Within r2SCAN meta-GGA, orthorhombic ThFe2SiC in Cmcm is found to have a cell volume per atom of 14.7 Å³/atom.

Within r2SCAN meta-GGA, tetragonal ZnCoGeS4 in I-42m is found to have a largest local moment of 2.22 μB, a magnetisation μ0M of 0.00 T and an energy of the lowest non-ferromagnetic order relative to the ferromagnetic state of -120 meV per magnetic atom.

Mg3Ni4Bi3 in P3m1 was studied in r2SCAN meta-GGA, where its mass per unit volume equals 8.55 g/cm^3, its ΔE vs. competing phases equals 73 meV/atom, its atomization energy per atom equals 3.18 eV/atom and its electronic density of states at the Fermi level N(EF) equals 0.47 per eV per atom.

triclinic Cr7V5O24 in P1 was studied in r²SCAN+U, where its calculated minimum direct band gap equals 0.21 eV.

Within DFT (PBE), BeCrBO4 in C2/m is found to have a largest local moment of 2.42 μB, a magnetisation μ0M of 0.00 T and an energy of the lowest non-ferromagnetic order relative to the ferromagnetic state of -5 meV per magnetic atom.

Within r²SCAN+rVV10, rhombohedral Al3V(OH)12 in R-3 (remark: the magnetic order is undecided) is found to have a magnetic moment of 0.07 μB per atom.

Within r²SCAN+U, hexagonal CsNiF4 in P-62m is found to have a formation energy from the elements of -2.34 eV/atom.

Within r²SCAN+D4, monoclinic (C4H6O2)(Br2) in C2/m is found to have a formation energy from the elements of -0.31 eV/atom.

Within DFT (PBE), trigonal Ni2ZnGa2Bi in P-3m1 is found to have a magnetic moment of 0.00 μB per atom.

Within r2SCAN meta-GGA, hexagonal Sc2Zr2CuP4 in P-6m2 is found to have a calculated electronic band gap of 0.00 eV.

Within r2SCAN meta-GGA, half-Heusler MgPdSb in F-43m is found to have a mass per unit volume of 6.72 g/cm^3, a ΔE vs. competing phases of -52 meV/atom, an atomization energy per atom of 3.45 eV/atom and an electronic density of states at the Fermi level N(EF) of 0.40 per eV per atom.

cubic LiCu3Si in Fm-3m was studied in r2SCAN meta-GGA, where its cell volume per atom equals 12.5 Å³/atom.

FeOF in P31m was studied in r²SCAN+U, where its energy gain of noncollinear order over the lowest collinear state equals 0.0 meV per magnetic atom, its energy lowering due to spin noncollinearity with the structure frozen equals 0.0 meV per magnetic atom, its stabilisation energy of non-coplanar magnetic order with respect to the lowest-energy planar or collinear order equals 0.0 meV per magnetic atom, its energy gain ΔE of the lowest spin order identified, collinear or noncollinear, vs. the candidate's own order equals 0.0 meV per magnetic atom, its net magnetisation per magnetic atom with non-collinear spins allowed equals 1.67 μB and its magnetisation with non-collinear order allowed equals 0.60 T.

tetragonal Ni2MnF6 in P42/mnm was studied in r²SCAN+U+rVV10, where its magnetic moment equals 0.00 μB per atom.

beta-Fe2O(PO4) was studied in r²SCAN+U, where its maximal altermagnetic spin-splitting energy equals 0.56 eV, its avg. altermagnetic splitting ΔE_avg equals 0.206 eV and its energy of the lowest non-altermagnetic order relative to the lowest altermagnetic order equals 25.6 meV per magnetic atom.

Within r2SCAN meta-GGA, tetragonal CaMn2PN4 in I-42m is found to have a largest local moment of 3.45 μB, a magnetisation μ0M of 0.00 T, an absolute value of the spin polarization at EF of 0.0 % and an energy of the lowest non-ferromagnetic order relative to the ferromagnetic state of -135 meV per magnetic atom.